DFT results

Calculations on rutile titania (+2% strain along the [001] axis, no transverse cell relaxation) with HSEsol yield a calculated min. direct gap of 3.224 eV. As measured, unstrained TiO2 (rutile, P42/mnm) has a smallest direct gap of 3.2 eV.
Calculations on orthorhombic BGaN2 [#25] (at 4.5 GPa) with rev-vdW-DF2 yield a calculated min. direct gap of 2.402 eV.
With PBE, we obtain for trigonal ordered Cd0.5Zn0.5O [#156] (-1.5% equibiaxial strain in (0001)) (remark: doubtful: the gap is so narrow that the bands may be crossed or inverted) a calculated min. direct gap of 0.033 eV.
Calculations on a 2D sheet of potassium iodide (KI) (in the TlI lattice) with HSEsol yield a calculated min. direct gap of 5.109 eV.
Calculations on trigonal Cd3S2Se [#156] with HSE06 yield a calculated min. direct gap of 1.705 eV.
Calculations on trigonal C3Si2Sn [#156] with vdW-DF-C09 yield a calculated min. direct gap of 2.653 eV.
With GW (G₀W₀@PBE), we obtain for vacancy-ordered double perovskite cesium tin(IV) bromide [#225] a calculated min. direct gap of 3.221 eV.
Calculations on tetragonal CdO4Pb3 [#99] with PBE+D3 yield a calculated min. direct gap of 1.617 eV.
With HSE06, we obtain for orthorhombic AlAs3GaIn [#25] a calculated min. direct gap of 1.276 eV.
With PBE0@PBE, we obtain for GeSi3O8 [P3] (-0.5% biaxial strain in the (0001) plane) a calculated min. direct gap of 7.576 eV.
With PBE, we obtain for rhombohedral BiIn3O6 [#146] (+2.4% equibiaxial strain in (11-20)) a calculated min. direct gap of 2.333 eV.
Calculations on orthorhombic CdS2Se2Zn3 [#35] with HSE06 yield a calculated min. direct gap of 2.264 eV.
With PBE, we obtain for rhombohedral LaLuO6Sc2 [#146] a calculated min. direct gap of 4.268 eV.
With HSE06, we obtain for tetragonal potassium niobium oxide a calculated min. direct gap of 3.811 eV.
With r²SCAN, we obtain for orthorhombic Al3As2N [#44] a calculated min. direct gap of 0.308 eV.
With r²SCAN, we obtain for triclinic GeN4Si2 [#1] (+1% strain along the [010] axis, no transverse cell relaxation) a calculated min. direct gap of 4.293 eV.